Compound & Symmetry & Theory & Remark & Largest local magnetic moment (spin contribution) [μ_B] \\
\hline
potassium iron hafnium oxide (KFeHf₂O₆) & No. 38 & WC & not the ground state & 3.847 \\
VMn2P12 & C2/c & PBE & - & 0.760 \\
potassium iridium fluoride (K₂IrF₆) & No. 164 & r2SCAN+D3(BJ)-ATM & - & 0.524 \\
Co₅GeLa₃O₁₄ & No. 1 & r2SCAN & - & 2.920 \\